Mo1 Se8 V3 [Pm]
functional: r²SCAN+rVV10
formation energy per atom: -0.81 eV per atom

Ca2 Cu1 Ge4 Pd3 [P4̄m2]
functional: r²SCAN
formation energy per atom: -0.60 eV per atom